DFT results

Al3AsSb2 (space group P3m1), (10-10)-plane biaxial strain: -3%, cell clamped out of plane | PBE+D3 | hole eff. mass (directional harmonic avg.) 0.211 m₀
ZrPtS4 (space group P2/m), +0.75% biaxial strain in the (100) plane | DFT (r2SCAN) | hole eff. mass (directional harmonic avg.) 0.656 m₀